Calculated properties

Crystal, Symmetry, Theory, Remark, Alloy formation enthalpy from the C2/m parent compounds LaScO3 and LaAlO3 [meV/atom]
monoclinic La2ScAlO6, Cm, MS2, doubtful: it includes the strain energy of another functional's geometry, 21.19